Calculated properties

| Crystal | Space group | Case | Theory | Remark | Result |
|---|---|---|---|---|---|
| AlIn3As3Sb | Pmm2 | - | DD-PBE0 | - | calculated widest DOS gap near the Fermi level EF 0.387 eV; calculated occupied-unoccupied gap 0.387 eV |
| Cu8Li3Zn3 | C2/m | - | WC | - | calculated band gap Eg 0.00 eV |
| Ga3Sc5 | C2/m | - | BLYP | - | average DOS within approximately ±0.4 eV of the Fermi level 0.974 states/eV per atom |
| Nb4Ta2C3 | Cm | - | r2SCAN | - | average DOS within approximately ±0.4 eV of the Fermi level 0.356 states/eV per atom |
| WTi2SiC4 | Pm | - | MN15-L | - | average DOS within approximately ±0.4 eV of the Fermi level 0.312 states/eV per atom |
| Ir2Ta | Cmmm | (010) slab, film thickness 6.0 Å | r2SCAN | - | surface energy σ 3.32 J m-2 |
| V2Mo2Ge3Si5 | Amm2 | Ti substituting for V (next to 3 Ge and 7 Si), 1 in 6 | MS-PBEl | - | average DOS within approximately ±0.4 eV of the Fermi level 0.346 states/eV per atom |
| Mn4GaGe | Cmcm | - | HISS | doubtful: it includes the strain energy of another functional's geometry | E_mix (ref. Mn2Ge and Mn2Ga, both I4/mmm) -24.69 meV atom⁻¹ |
| Zn2Ni3Ba | P6/mmm | - | HSE06 | - | average DOS within approximately ±0.4 eV of the Fermi level 0.307 states/eV per atom; Hill-averaged shear modulus GH 42.14 GPa; Young's modulus (Voigt–Reuss–Hill average) 108.4 GPa; C11 127.6 GPa; C12 45.94 GPa; C13 66.62 GPa |
| beta-CuRbC2 | - | (110) slab, film thickness 9.5 Å | r2SCAN | - | surface energy σ 0.17 J m-2 |
| SnInPt2Ba | P-1 | neutral Sn-on-In antisite defect, vs. pure elements, 30 atoms/cell | rMS-RPBEl | doubtful: it includes the strain energy of another functional's geometry | defect formation enthalpy ΔHf -0.38 eV |
| TiZn2Cu4GeS8 | Pm | - | WC | doubtful | average electron effective mass 1.72 m_e |